First-principles data

formula & symmetry & system & theory & result & experiment \\
\hline
Ga12P10Se2S & Cm & - & DFT-HSE06 & calculated band gap 2.02 eV & - \\
Ag$_3$TaTe$_4$ & P-43m & temperature: 300, bands: hse06, carriers: electrons, doping: 19 & r2SCAN's bands fitted to HSE06's (with spin-orbit coupling) & band gap of the bands used, in HSE06 with spin-orbit coupling 1.80 eV & - \\
rock salt lithium iodide & - & - & DFT-HSE06 & calculated band gap 5.31 eV & band gap = 6.1 eV (rock salt, mostly low-temperature values) \\
Li$_3$CaTaO$_5$ & Cm & - & DFT-r2SCAN & volume 11.1 Å³ per atom & - \\
AgZnPO$_4$ (silver zinc phosphate) & I-4 & - & DFT-PBEsol & formation energy -1.62 eV per atom & - \\
LiCaGa & Pnma & wavelength: 350, thickness: 10 & DFT-PBEsol & yellowness b* 3; chroma C* 3; share of sunlight that a flat surface absorbs 31 %; transmittance of daylight through a film 10 nm thick 37 %; width of the hyperbolic range of photon energy 0.00 eV; contrast of the reflectance between polarisations at 350 nm 18 points & - \\
GaP (gallium monophosphide) & - & - & DFT-HSE06 & magnetic moment 0.00 μB per atom & - \\
CsRh3Bi5 & P6/mmm & - & the learned potential PET-MAD, at its own relaxed structure and not DFT's & volume in a learned potential, at its own relaxed structure 29.65 Å³ per atom; formation energy in a learned potential, at its own relaxed structures -0.286 eV per atom; energy above rivals in a learned potential, at its own relaxed structures 2 meV per atom & - \\